1. TlAgPbF6 (P42nm): DFT-r2SCAN mean electron effective mass 4.30 m_e
2. monoclinic Na2MnHfS4 (P2/m, no. 10): DFT-r2SCAN mean electron effective mass 0.61 m_e
3. monoclinic Cs2TcI4Br2 (C2/m, no. 12): r2SCAN+rVV10 mean electron effective mass 5.00 m_e
4. orthorhombic MgNb2S4 (Pnnm, no. 58): DFT-r2SCAN mean electron effective mass 0.67 m_e
5. C22H18O8Zn (C2): r2SCAN+rVV10 mean electron effective mass 4.10 m_e
6. rhombohedral RaGa2Sb2O7 (R32, no. 155): DFT-r2SCAN mean electron effective mass 1.00 m_e
7. KHfS3 (C2/c): r2SCAN+rVV10 mean electron effective mass 1.20 m_e
8. monoclinic YCuSe2 (C2/m, no. 12): DFT-r2SCAN mean electron effective mass 0.95 m_e
9. rhombohedral RbSn2(AsO4)3 (R-3c, no. 167): DFT-r2SCAN mean electron effective mass 0.35 m_e
10. CaHPO4 (P1): DFT-r2SCAN mean electron effective mass 0.54 m_e
11. monoclinic CoNpI6 (C2/m, no. 12): r2SCAN+U+rVV10 mean electron effective mass 8.70 m_e
12. monoclinic CsYFeS3 (P21/m, no. 11): r2SCAN+rVV10 mean electron effective mass 13.00 m_e
13. monoclinic K2BaSn2S4 (C2/m, no. 12): r2SCAN+rVV10 mean electron effective mass 0.41 m_e
14. Pm6TeO12 (R-3): DFT-r2SCAN mean electron effective mass 0.85 m_e
15. triclinic C19H12ClN3O (P-1, no. 2): r2SCAN+rVV10 mean electron effective mass 6.20 m_e
16. Pr2Pd2O7 (Fd-3m): DFT-r2SCAN mean electron effective mass 0.96 m_e
17. trigonal InGaPaCl6 (P-31c, no. 163): r2SCAN+rVV10 mean electron effective mass 39.00 m_e
18. monoclinic C16H18 (P21/c, no. 14): r2SCAN+rVV10 mean electron effective mass 1.60 m_e
19. orthorhombic Ni2GeSe4 (Pnma, no. 62): DFT-r2SCAN mean electron effective mass 2.50 m_e
20. orthorhombic FePaF6 (Immm, no. 71): r2SCAN+U mean electron effective mass 6.90 m_e
21. trigonal Sn3I4Br2 (P-3m1, no. 164): r2SCAN+rVV10 mean electron effective mass 0.46 m_e
22. C3H12F3N (Pnma): r2SCAN+rVV10 mean electron effective mass 1.10 m_e
23. Ca3S2Cl2 (C2/m): r2SCAN+rVV10 mean electron effective mass 0.64 m_e
24. CaCu2O3 (Cmmm): DFT-r2SCAN mean electron effective mass 2.30 m_e
25. monoclinic C6H6ClNO2 (P21/m, no. 11): r2SCAN+rVV10 mean electron effective mass 2.10 m_e
26. NZP-type BaTi4(PO4)6: DFT-r2SCAN mean electron effective mass 19.00 m_e
27. trigonal ordered Cd0.5Zn0.5S (P3m1, no. 156): DFT-r2SCAN mean electron effective mass 0.19 m_e
28. MgRu2O6 (P42/mnm): DFT-r2SCAN mean electron effective mass 0.99 m_e
29. CdIn4P4S (R3m): r2SCAN+rVV10 mean electron effective mass 0.10 m_e
30. monoclinic KMgTiCl6 (C2/c, no. 15): r2SCAN+U+rVV10 mean electron effective mass 18.00 m_e
31. monoclinic MoO(OH) (P21/m, no. 11): r2SCAN+U+rVV10 mean electron effective mass 1.50 m_e
32. cubic Tl3InF6 (Fm-3m, no. 225): DFT-r2SCAN mean electron effective mass 0.72 m_e